DFT results

PBEsol+DMFT predicts that intermetallic Au₂PdIn (I4̄m2, No. 119) has a long-time d-shell moment in the paramagnet (maximum over sites) of 0.012 Bohr magnetons, a largest instantaneous d-electron local moment of 0.645 Bohr magnetons and a quasiparticle mass enhancement 1/Z of 1.010. PBEsol+DMFT predicts that Ti₆O (titanium oxide) (P3̄1m, No. 162) ((112̄0) plane strained biaxially by +1%) has a long-time d-shell moment in the paramagnet (maximum over sites) of 0.135 Bohr magnetons, a largest instantaneous d-electron local moment of 1.652 Bohr magnetons and a quasiparticle mass enhancement 1/Z of 1.255.